formula; system; method; remark; result
the reaction Ni(CH2CHCH2)2* + H* → Ni(CH2CHCH2)* + CH3CHCH2* on Ni/Si-terminated NiSi(111); -; harmonic transition-state theory on rev-vdW-DF2; "this method missed its lab check on barriers; a much lower path may exist"; "log10 k_fwd (s⁻¹ per site, unit coverages) at 200 °C -2.4; log10 k_fwd (s⁻¹ per site, unit coverages) at 300 °C 0.4; log10 k_fwd (s⁻¹ per site, unit coverages) at 400 °C 2.3; log10 kb (s⁻¹ per site, unit coverages) at 300 °C -8.2"
cleavage of chlorine from surface-bound SiCl3, with SiCl2 and Cl both staying adsorbed, on tetragonal WSi2(112) terminated by silicon; -; harmonic transition-state theory on r2SCAN+rVV10//rev-vdW-DF2; the same calculation in rev-vdW-DF2 missed its lab check on barriers; "log10(kf/s⁻¹) at 200 °C 9.7; log10(kf/s⁻¹) at 300 °C 10.2; log10(kf/s⁻¹) at 400 °C 10.5; log10 kb (s⁻¹ per site, unit coverages) at 300 °C 6.1"
reaction Mo((CH3)3CN)2Cl2* + Al(CH3)2* → Mo((CH3)3CN)2Cl* + Al(CH3)2Cl* on Mo(110); -; harmonic transition-state theory on optB88-vdW//rev-vdW-DF2; "the same calculation in rev-vdW-DF2 missed its lab check on barriers; a lower path, on which other bonds change too, may exist; the barrier may be far too high, as the path may not begin at the reactant's lowest pose; further bonds break past the saddle"; "log10 k_fwd (s⁻¹ per site, unit coverages) at 200 °C 5.7; log10 k_fwd (s⁻¹ per site, unit coverages) at 300 °C 6.9; log10 k_fwd (s⁻¹ per site, unit coverages) at 400 °C 7.7; log10 kb (s⁻¹ per site, unit coverages) at 300 °C 10.1"
the reaction (Cp)* → cyclo[CCHCHCHCH]* + H* on Rh(211); -; harmonic transition-state theory on r2SCAN+rVV10//rev-vdW-DF2; "the same calculation in rev-vdW-DF2 missed its lab check on barriers; the slab's lower magnetic state isn't used"; "log10(kf/s⁻¹) at 200 °C 8.1; log10(kf/s⁻¹) at 300 °C 9.1; log10(kf/s⁻¹) at 400 °C 9.7; log10 kb (s⁻¹ per site, unit coverages) at 300 °C 6.8"
CH2NC* → CH2* + CN* on Ni-terminated δ-Ni2Si(100) (b < a < c); -; harmonic transition-state theory on rev-vdW-DF2; this method missed its lab check on barriers; "log10(kf/s⁻¹) at 200 °C 5.4; log10(kf/s⁻¹) at 300 °C 6.7; log10(kf/s⁻¹) at 400 °C 7.6; log10 kb (s⁻¹ per site, unit coverages) at 300 °C 3.5"
SiBr* + * → Br* + Si* on Si-terminated tetragonal MoSi2(112), with * a surface site; -; harmonic transition-state theory on optB88-vdW//rev-vdW-DF2; "the same calculation in rev-vdW-DF2 missed its lab check on barriers; the surface itself rearranges"; "log10(kf/s⁻¹) at 200 °C 10.6; log10(kf/s⁻¹) at 300 °C 10.9; log10(kf/s⁻¹) at 400 °C 11.1"
the reaction Si2H6* → 2 SiH3* on Si-terminated C54-TiSi2(111) precovered with 4.4 CH3CH(CH3)O per nm²; 1.36 nm² cell; harmonic transition-state theory on RPBE//rev-vdW-DF2; "the surface itself rearranges; the layer rearranges into a lower form than its reference; an adsorbed state may be short-lived; the layer has a lower arrangement that the search missed; counts from the reactant's rearranged layer; the top may be too high, as its layer is in a higher form than the reactant's; the search may have missed a lower arrangement of the layer; only an estimate, as no saddle converged; the reactant is unbound in this method, so this means little"; "log10(kf/s⁻¹) at 200 °C -13.4; log10(kf/s⁻¹) at 300 °C -9.5; log10(kf/s⁻¹) at 400 °C -6.8"
the reaction Al(N(CH3)2)2* + TaCl5* → Al(N(CH3)2)2Cl* + TaCl4* on Al-terminated Al3Ta(110); -; harmonic transition-state theory on r2SCAN+rVV10//rev-vdW-DF2; "the same calculation in rev-vdW-DF2 missed its lab check on barriers; a lower minimum lies just before the saddle"; "log10 k_fwd (s⁻¹ per site, unit coverages) at 200 °C 11.1; log10 k_fwd (s⁻¹ per site, unit coverages) at 300 °C 11.2; log10 k_fwd (s⁻¹ per site, unit coverages) at 400 °C 11.3"